Computed values

Q: What does PET-OMAD-S (machine-learned potential) give for monoclinic InB7P5As3 (Cm)?
A: The formation energy is -0.10 eV/atom.